Computed values

We ran r2SCAN on Ta at the Σ5 symmetric tilt grain boundary with [001] tilt axis and (310) GB plane in bcc W (substituting on the most open W site, one solute atom per 0.79 nm²) (remark: this method missed its lab check) and found that its solute segregation energy, referenced to a substitutional site in bulk W (negative values favour segregation) is -0.12 eV.